Computed values

With HISS + transition-state theory with a kT/h prefactor, we obtain for a Ge dangling bond (backed by three Si) near the interface of SiO2 on relaxed Si0.75Ge0.25(001) (0.5 Å into the Si0.75Ge0.25 from interface 2, total charge 0, reaction: Ge• + H2O → Ge-OH + H) (remark: one path at one site in one model; the released atom ends up bonded, not free; not checked against measurements) a log10 kf (kf in s⁻¹, ZPE-corrected) at 125 °C of -10.7 and a log10 kf (kf in s⁻¹, ZPE-corrected) at 400 °C of -0.8. With RPBE + transition-state theory with a kT/h prefactor, we obtain for an O vacancy near the interface of HfO2/SiO2 on Si(001) (model 2) (2.6 Å into the amorphous SiO2 from interface 1, the upper (001) face of Si against SiO2, total charge 0, reaction: Si-Si + H2O → Si-OH + H-Si) (remark: one path at one site in one model; may include a change elsewhere in the stack; not checked against measurements) a log10 kf (kf in s⁻¹, ZPE-corrected) at 125 °C of 0.8, a log10 kf (kf in s⁻¹, ZPE-corrected) at 400 °C of 6.0, a log10 kr (s⁻¹, ZPE-corrected, T = 125 °C) of -29.5 and a log10 kr (s⁻¹, ZPE-corrected, T = 400 °C) of -12.0.